- PbGeSeO6 (P312): r2SCAN θ_D^el 423.2 K
- orthorhombic TiCoRhSi (Cmmm): r2SCAN maximum first-shell Ti–neighbour separation r_max 2.890 angstrom
- tetragonal CoNi5In2 (I4/mmm): HISS (remark: doubtful: the cell isn't fully relaxed) average volume per atom 14.3 Å³/atom
- hexagonal Y2O3 (P-3m1): LDA hole eff. mass (directional harmonic avg.) 0.882 m0